Simulation summary

1. bare Co(0001), surface Co atom (bonded to 9 Co, and to C and 2 Co of the adsorbate; 0.1 Å above the adsorbate-free surface's top heavy atom) beside the adsorbed product of the step CCTBA → CO* + C11H10Co2O5* (CCTBA dissociates at its Co-C bond), coverage 1.19 per nm²: RPBE ΔSCF on r²SCAN+rVV10 geometries (remark: its lab check passed, but had no case like this; the product may have lower forms; about the mean of a spin-split line) Co 2p3/2 BE shift from the substrate signal -0.07 eV
2. hydroxylated monoclinic HfO2(-111), with 2.3 terminal OH and 2.3 bridging OH per nm², Co atom (bonded to N and 3 C) of intact adsorbed Co(CO)3(NO), coverage 0.76 per nm²: HSE06 ΔSCF on r²SCAN+rVV10 geometries (remark: not checked against measurements; a bond of the surface opens; less sure for a transition metal in a compound) Co 2p3/2 XPS chemical shift with respect to Co bound to N and 3 C in gas-phase Co(CO)3(NO) -1.49 eV
3. Ru(0001) with one hcp-bound O atom per four top-layer Ru atoms (2×2 periodicity), Co atom (in C12H9Co2O6; bonded to 5 C, and to 2 Ru of the surface) of reacted dicobalt hexacarbonyl tert-butylacetylene (split into C12H9Co2O6 (on O and Ru) and H (on Ru)), θ = 0.57 nm⁻²: PBEsol ΔSCF on r²SCAN+rVV10 geometries (remark: not checked against measurements; other products may be lower; less sure for a transition metal in a compound) core-level Co 2p3/2 binding-energy shift (relative to Co bonded to 5 C and Co in gaseous CCTBA, after adding the adsorbate-free surface's work function) -2.21 eV
4. bare (111)-oriented copper surface, Co atom (bonded to 3 C and N, and to 3 Cu of the surface) of intact adsorbed Co(CO)3(NO), θ = 1.14 nm⁻²: r²SCAN ΔSCF on r²SCAN+rVV10 geometries (remark: not checked against measurements; less sure for a transition metal in a compound) Co 2p3/2 CLS after adding the surface's pre-adsorption work function (ref. Co bonded to N and 3 C in Co(CO)3(NO) gas) -3.31 eV, initial-state part of the Co 2p3/2 shift (relative to Co bonded to N and 3 C in gaseous Co(CO)3(NO), after adding the adsorbate-free surface's work function) -0.49 eV, final-state (screening) part of the Co 2p3/2 shift (relative to Co bonded to N and 3 C in gaseous Co(CO)3(NO), after adding the adsorbate-free surface's work function) -2.82 eV